Simulation summary

Pt2SnS6 (C2/m), interstitial H
functional: r2SCAN+rVV10 with HSE06 band edges
unpaired electrons (charge +1): 0.00
unpaired electrons (charge 0): 1
unpaired electrons (charge -1): 0.00